{"compound": "triclinic Pd13S2", "space_group": "P-1", "method": "r2SCAN meta-GGA", "closest Pd–S contact distance [Å]": 2.20, "shortest Pd–Pd distance [Å]": 2.74}